vdW-DF-C09 predicts that BaSb2O6 [P4/mmm, no. 123] (-2% biaxial strain in the (001) plane) has a density of states within about 0.2 eV of the Fermi energy of 0.318 states/eV per atom, a strain energy of 10.40 meV per atom and an average in-plane normal stress (+ tensile, − compressive) of -5.661 GPa.

r2SCAN+rVV10 gives Hf2SSeTe2 [Pm, no. 6] a density of states within about 0.2 eV of the Fermi energy of 0.085 states/eV per atom.

GGA-PBEsol predicts that intermetallic Ba2SrNa [P4mm, no. 99] has a density of states within about 0.2 eV of the Fermi energy of 1.351 states/eV per atom, a ⟨vF⟩ of 2.204 10⁵ m/s, a Hill-averaged shear modulus GH of 4.98 GPa, an isotropic Young's modulus in the Voigt–Reuss–Hill (VRH) scheme of 12.70 GPa, a C11 of 15.26 GPa and a C12 of 4.23 GPa.

r2SCAN+rVV10 gives Ti6O (titanium oxide) [P-31m, no. 162] (+3.6% uniaxial strain along [0001], other dimensions held) a density of states within about 0.2 eV of the Fermi energy of 0.764 states/eV per atom, a strain energy of 16.70 meV per atom and a stress along the uniaxial loading direction (positive for tension) of 9.418 GPa.

GGA-PBEsol gives intermetallic HfAgGa [P-6m2, no. 187] (on the lattice of HfAgSi) a density of states within about 0.2 eV of the Fermi energy of 0.490 states/eV per atom, a ⟨vF⟩ of 5.112 10⁵ m/s, a Drude plasma energy ħω_p averaged over directions of 4.672 eV, an ab-plane unscreened plasma frequency of 4.108 eV, an unscreened plasma frequency along c of 5.633 eV and a direction-averaged ρλ of 12.80 10⁻¹⁶ Ω m².

vdW-DF3-opt2 predicts that intermetallic NbRuIrCu [Pmmm, no. 47] has a density of states within about 0.2 eV of the Fermi energy of 0.906 states/eV per atom and a ⟨vF⟩ of 2.934 10⁵ m/s.

HSE gives half-Heusler PtMgSb [F-43m, no. 216] (+1% biaxial strain in the (110) plane, other dimensions held) a density of states within about 0.2 eV of the Fermi energy of 0.355 states/eV per atom, a ⟨vF⟩ of 9.378 10⁵ m/s, a strain energy of 2.960 meV per atom and an average in-plane normal stress (+ tensile, − compressive) of 2.268 GPa.

rSCAN predicts that intermetallic TiV2Mo [Fm-3m, no. 225] has a density of states within about 0.2 eV of the Fermi energy of 1.696 states/eV per atom and a ⟨vF⟩ of 3.653 10⁵ m/s.

vdW-DF3-opt1 predicts that ZnCuGaAl [Cmme] has a density of states within about 0.2 eV of the Fermi energy of 0.324 states/eV per atom.

SG4 gives Ga3BiS2Te4 [R3m, no. 160] a density of states within about 0.2 eV of the Fermi energy of 0.297 states/eV per atom.

r²SCAN gives LuCuSi (lutetium copper silicide) [P63mc, no. 186] (+2% biaxial strain in the (0001) plane) a density of states within about 0.2 eV of the Fermi energy of 0.140 states/eV per atom, a strain energy of 7.596 meV per atom and an average in-plane normal stress (+ tensile, − compressive) of 3.685 GPa.

r2SCAN+SOC gives Hf3TiP4 [P3m1] (at 7.5 GPa) a density of states within about 0.2 eV of the Fermi energy of 0.261 states/eV per atom.

r2SCAN+rVV10 gives Mo2SiGe [Cmmm, no. 65] a density of states within about 0.2 eV of the Fermi energy of 0.782 states/eV per atom and a ⟨vF⟩ of 5.499 10⁵ m/s.

HSE gives intermetallic WPd3Cu2 [P4/mmm, no. 123] a density of states within about 0.2 eV of the Fermi energy of 0.402 states/eV per atom.

r²SCAN gives CaMg6Sc [P-6m2] a density of states within about 0.2 eV of the Fermi energy of 0.742 states/eV per atom.

LAK gives Sc4C2SbAs [P-6m2, no. 187] a density of states within about 0.2 eV of the Fermi energy of 0.259 states/eV per atom.

SOGGA gives HfZr2O (hafnium zirconium oxide) [Cmmm, no. 65] (on the lattice of HfTi2O) a density of states within about 0.2 eV of the Fermi energy of 0.393 states/eV per atom, a ⟨vF⟩ of 5.308 10⁵ m/s, a Drude plasma energy ħω_p averaged over directions of 4.929 eV and a direction-averaged ρλ of 12.32 10⁻¹⁶ Ω m².

GGA-PBEsol predicts that Y2CuAu [Fm-3m] has a density of states within about 0.2 eV of the Fermi energy of 0.589 states/eV per atom, a ⟨vF⟩ of 4.709 10⁵ m/s, a Drude plasma energy ħω_p averaged over directions of 4.373 eV and a direction-averaged ρλ of 14.59 10⁻¹⁶ Ω m².

rev-vdW-DF2 gives PbSi7 (lead silicide) [Cmm2, no. 35] a density of states within about 0.2 eV of the Fermi energy of 0.125 states/eV per atom.

r²SCAN gives intermetallic Ti3Cu2 [I4/mmm, no. 139] a density of states within about 0.2 eV of the Fermi energy of 1.042 states/eV per atom, a Drude plasma energy ħω_p averaged over directions of 3.848 eV, an ab-plane unscreened plasma frequency of 4.212 eV, a direction-averaged ρλ of 9.431 10⁻¹⁶ Ω m², a ρλ perpendicular to the c-axis of 7.826 10⁻¹⁶ Ω m² and a ρλ along the c-axis of 15.99 10⁻¹⁶ Ω m².

GGA-PBEsol predicts that FeGa2Si (iron gallium silicide) [P63/mmc, no. 194] (-1.2% biaxial strain in the (0001) plane) has a density of states within about 0.2 eV of the Fermi energy of 0.404 states/eV per atom, a strain energy of 4.253 meV per atom and an average in-plane normal stress (+ tensile, − compressive) of -4.349 GPa.

optB88-vdW predicts that TaNbCN [Pmn21] has a density of states within about 0.2 eV of the Fermi energy of 0.366 states/eV per atom.

GGA-PBEsol predicts that intermetallic TiOsCoGa [F-43m, no. 216] (on the lattice of TiFeCoGa) has a density of states within about 0.2 eV of the Fermi energy of 0.203 states/eV per atom, a ⟨vF⟩ of 2.328 10⁵ m/s and a highest spin moment of any atom of 0.000 μB.

GGA-PBEsol gives intermetallic Rh7In [Fm-3m, no. 225] a density of states within about 0.2 eV of the Fermi energy of 1.035 states/eV per atom, a Hill-averaged shear modulus GH of 137.2 GPa, an isotropic Young's modulus in the Voigt–Reuss–Hill (VRH) scheme of 349.9 GPa, a C11 of 383.7 GPa, a C12 of 197.9 GPa and a C44 of 178.1 GPa.